Simulation summary

According to r²SCAN, YTaAl (P4/nmm) has a reflectivity at 450 nm of 44 %, a reflectivity at 550 nm of 52 %, a reflectivity at 633 nm of 52 % and a reflectivity at 650 nm of 53 %.

At the r²SCAN level, Ag$_2$K$_3$F$_7$ (Ccce) shows a reflectivity at 450 nm of 1 %, a reflectivity at 550 nm of 46 %, a reflectivity at 633 nm of 70 % and a reflectivity at 650 nm of 71 %.

At the r²SCAN level, CoPaGeH (P$\bar{6}$m2) shows a reflectivity at 450 nm of 49 %, a reflectivity at 550 nm of 52 %, a reflectivity at 633 nm of 56 % and a reflectivity at 650 nm of 56 %.

According to r²SCAN, SnTa$_5$B$_2$ (I4/mcm) has a reflectivity at 450 nm of 46 %, a reflectivity at 550 nm of 50 %, a reflectivity at 633 nm of 54 % and a reflectivity at 650 nm of 55 %.

According to r²SCAN, MgHf (P-3m1) has a reflectivity at 450 nm of 58 %, a reflectivity at 550 nm of 64 %, a reflectivity at 633 nm of 63 % and a reflectivity at 650 nm of 62 %.

At the r²SCAN level, Zn$_4$YCa (Immm) shows a reflectivity at 450 nm of 51 %, a reflectivity at 550 nm of 67 %, a reflectivity at 633 nm of 71 % and a reflectivity at 650 nm of 73 %.

At the r²SCAN level, PdIrTi$_2$ (Fm$\bar{3}$m) shows a reflectivity at 450 nm of 42 %, a reflectivity at 550 nm of 38 %, a reflectivity at 633 nm of 40 % and a reflectivity at 650 nm of 42 %.

At the r²SCAN level, AgTaSe3 (Cmcm) shows a reflectivity at 450 nm of 41 %, a reflectivity at 550 nm of 39 %, a reflectivity at 633 nm of 38 % and a reflectivity at 650 nm of 38 %.

At the r²SCAN level, Al$_3$Zn$_2$La (P6/mmm) shows a reflectivity at 450 nm of 64 %, a reflectivity at 550 nm of 65 %, a reflectivity at 633 nm of 64 % and a reflectivity at 650 nm of 64 %.

At the r²SCAN level, Al$_2$Ca$_3$Ge$_4$ (C2/m) shows a reflectivity at 450 nm of 45 %, a reflectivity at 550 nm of 40 %, a reflectivity at 633 nm of 42 % and a reflectivity at 650 nm of 41 %.

According to r²SCAN, GaRh$_2$Ba (R$\bar{3}$m) has a reflectivity at 450 nm of 42 %, a reflectivity at 550 nm of 44 %, a reflectivity at 633 nm of 47 % and a reflectivity at 650 nm of 49 %.

At the r²SCAN level, ScZr2Ru3 (P-3m1) shows a reflectivity at 450 nm of 47 %, a reflectivity at 550 nm of 48 %, a reflectivity at 633 nm of 53 % and a reflectivity at 650 nm of 54 %.

According to r²SCAN, SnWTi$_2$ (P4/mmm) has a reflectivity at 450 nm of 49 %, a reflectivity at 550 nm of 53 %, a reflectivity at 633 nm of 56 % and a reflectivity at 650 nm of 57 %.

At the r²SCAN level, In$_5$AuSr$_2$ (Cmcm) shows a reflectivity at 450 nm of 61 %, a reflectivity at 550 nm of 59 %, a reflectivity at 633 nm of 62 % and a reflectivity at 650 nm of 62 %.

At the r²SCAN level, GaPdSc$_2$ (P4/mmm) shows a reflectivity at 450 nm of 38 %, a reflectivity at 550 nm of 43 %, a reflectivity at 633 nm of 47 % and a reflectivity at 650 nm of 48 %.

According to r²SCAN, SnCu$_5$As (P4/mmm) has a reflectivity at 450 nm of 44 %, a reflectivity at 550 nm of 48 %, a reflectivity at 633 nm of 46 % and a reflectivity at 650 nm of 47 %.

According to r²SCAN, Ga$_4$Zn$_3$RhLa$_2$ (P$\bar{4}$m2) has a reflectivity at 450 nm of 52 %, a reflectivity at 550 nm of 58 %, a reflectivity at 633 nm of 61 % and a reflectivity at 650 nm of 61 %.

At the r²SCAN level, CrSbSe$_2$ (R$\bar{3}$m) shows a reflectivity at 450 nm of 43 %, a reflectivity at 550 nm of 47 %, a reflectivity at 633 nm of 49 % and a reflectivity at 650 nm of 48 %.

According to r²SCAN, ErTiGe (P4/nmm) has a reflectivity at 450 nm of 54 %, a reflectivity at 550 nm of 47 %, a reflectivity at 633 nm of 46 % and a reflectivity at 650 nm of 44 %.

At the r²SCAN level, Al$_{10}$Ta (Fd$\bar{3}$m) shows a reflectivity at 450 nm of 66 %, a reflectivity at 550 nm of 65 %, a reflectivity at 633 nm of 65 % and a reflectivity at 650 nm of 66 %.

At the r²SCAN level, PaNa$_4$O$_5$ (I4/m) shows a reflectivity at 450 nm of 12 %, a reflectivity at 550 nm of 14 %, a reflectivity at 633 nm of 13 % and a reflectivity at 650 nm of 13 %.

At the r²SCAN level, CsNb6S8 (P-3) shows a reflectivity at 450 nm of 41 %, a reflectivity at 550 nm of 43 %, a reflectivity at 633 nm of 40 % and a reflectivity at 650 nm of 41 %.

According to r²SCAN, VNi6Cu2 (P-62m) has a reflectivity at 450 nm of 64 %, a reflectivity at 550 nm of 65 %, a reflectivity at 633 nm of 64 % and a reflectivity at 650 nm of 65 %.

At the r²SCAN level, Ti2Nb3Mo4 (P-3m1) shows a reflectivity at 450 nm of 57 %, a reflectivity at 550 nm of 58 %, a reflectivity at 633 nm of 60 % and a reflectivity at 650 nm of 60 %.

At the r²SCAN level, In$_5$PdSc (P4/mmm) shows a reflectivity at 450 nm of 56 %, a reflectivity at 550 nm of 66 %, a reflectivity at 633 nm of 66 % and a reflectivity at 650 nm of 65 %.

According to r²SCAN, Cu$_{12}$PtPd$_3$ (P4/mmm) has a reflectivity at 450 nm of 55 %, a reflectivity at 550 nm of 62 %, a reflectivity at 633 nm of 67 % and a reflectivity at 650 nm of 67 %.

According to r²SCAN, Ni$_2$SrBaAs$_4$ (Amm2) has a reflectivity at 450 nm of 37 %, a reflectivity at 550 nm of 44 %, a reflectivity at 633 nm of 48 % and a reflectivity at 650 nm of 49 %.

According to r²SCAN, PdCu$_2$AsSe$_4$ (I$\bar{4}$) has a reflectivity at 450 nm of 36 %, a reflectivity at 550 nm of 35 %, a reflectivity at 633 nm of 30 % and a reflectivity at 650 nm of 29 %.

At the r²SCAN level, SnTiMn$_2$ (Fm$\bar{3}$m) shows a reflectivity at 450 nm of 47 %, a reflectivity at 550 nm of 51 %, a reflectivity at 633 nm of 58 % and a reflectivity at 650 nm of 58 %.

At the r²SCAN level, YAuSb (P63/mmc) shows a reflectivity at 450 nm of 52 %, a reflectivity at 550 nm of 52 %, a reflectivity at 633 nm of 51 % and a reflectivity at 650 nm of 51 %.

According to r²SCAN, Au$_2$Ca$_3$Ge$_4$ (C2/m) has a reflectivity at 450 nm of 43 %, a reflectivity at 550 nm of 42 %, a reflectivity at 633 nm of 45 % and a reflectivity at 650 nm of 45 %.

At the r²SCAN level, ScAu3Al (C2/m) shows a reflectivity at 450 nm of 53 %, a reflectivity at 550 nm of 56 %, a reflectivity at 633 nm of 58 % and a reflectivity at 650 nm of 58 %.